Q: What does DD-PBE0 on HSE06 geometries give for a complex of a Li interstitial defect and substitutional Sc on the Hf site in monoclinic hafnium dioxide (charge +1, spin 1/2, about C1 symmetry, nucleus: O with 3 Hf at 2.03 to 2.18 Å, 2.79 Å from the atom with the most spin) (remark: the sign means little, as η is near 1)?
A: The quadrupole coupling eQVzz/h of ¹⁷O is 1.27 MHz.